First-principles data

r²SCAN with HSE06 band edges gives Pm incorporated on the Cd sublattice in AgCuCdSiSe$_{4}$ [I-4, #82] (in the growth that favours it most) an E$_{f}$(q = +1, E$_{F}$ = E$_{VBM}$) of 0.54 eV and an E$_{f}$(q = 0, E$_{F}$ = E$_{VBM}$) of 1.90 eV.
HSE06 hybrid DFT predicts that N incorporated on the O sublattice in LaCuOS [P4/nmm, #129] has a charge-state transition level (1−/0) referenced to the VBM of 0.04 eV and a charge-state transition level (1−/0) under the CBM of 2.85 eV.
HSE06 hybrid DFT gives a chemically disordered alloy of LaLu$_{0.75}$Sc$_{0.25}$O$_{3}$ [Pnma, #62] a calculated VBM–CBM gap of 6.06 eV.
r²SCAN with HSE06 band edges predicts that S on the Se site in ordered ZnSe$_{0.5}$S$_{0.5}$ [P-4m2, #115] (in the growth that favours it most) has a defect formation enthalpy with the Fermi energy at midgap of -0.05 eV.
r²SCAN+rVV10 gives GdTe$_{2}$ (100) [P4/nmm, #129] (terminated by a half-occupied layer of GdTe$_{2}$, with GdTe$_{2}$ beneath) an outward displacement of the outermost Gd atoms relative to the slab centre of -0.53 angstrom.
r2SCAN meta-GGA gives DyNiSb$_{2}$ (101) [P4/nmm, #129] (Sb-terminated, with NiSb beneath) a mean of the two principal surface stresses (tension positive) of 1.8 N/m.
r2SCAN meta-GGA gives Nd2CuO4-type La$_{2}$PdO$_{4}$ (101) (terminated by a half-occupied layer of O, with La beneath) an outward displacement of the outermost O atoms relative to the slab centre of -0.14 angstrom.
r²SCAN with HSE06 band edges predicts that Cl incorporated on the O sublattice in Al$_{2}$O$_{3}$ [Pbcn, #60] (site 8d at 0.15 0.39 0.4, in the growth that favours it most) (remark: further charges may be stable) has an E$_{f}$(q = +1, E$_{F}$ = E$_{VBM}$) of -0.68 eV and an E$_{f}$(q = -1, E$_{F}$ = E$_{VBM}$) of 14.58 eV.
r2SCAN meta-GGA predicts that Sr$_{2}$Cu(PO$_{4}$)$_{2}$ (20-1) [C2/m, #12] (Sr-terminated, with O beneath) has a mean of the two principal surface stresses (tension positive) of -0.7 N/m.
HSE06 hybrid DFT gives a missing Sr atom in SrSi$_{7}$N$_{10}$ [Pc, #7] a charge-state transition level (2−/1−) referenced to the VBM of 1.30 eV and a charge-state transition level (2−/1−) under the CBM of 4.02 eV.
r²SCAN+U predicts that Co$_{4}$B$_{6}$O$_{13}$ (100) [I-43m, #217] (terminated by a half-occupied layer of B, with 2 Co beneath) has a site-projected magnetic moment of the outermost Co atoms of 2.33 μ_B.
r²SCAN+rVV10 with HSE06 band edges predicts that Ca on Y's site in Y2Te3 [R-3m] has a charge-state transition level (1−/0) referenced to the VBM of 0.05 eV and a charge-state transition level (1−/0) under the CBM of 1.46 eV.